Calculated properties

[HSEsol] D0a MoNi3, biaxially strained by +2.4% in the (001) plane: calculated VBM–CBM gap = 0.0 eV
[DFT (PBEsol)] PtAgF6 (space group R-3), at 4 GPa: cell volume per atom = 13 Å³/atom